- FeRu2Si (space group #225): GGA-PBEsol density of states within about 0.2 eV of the Fermi level 0.717 states/eV per atom, mean Fermi velocity 3.174 10⁵ m/s, spin polarisation near the Fermi level 40.40 %, largest spin moment on one atom 2.806 μB [expt.: ordered moment 3.7 μB (Heusler, L21/B2, for Fe, 4.2 K)]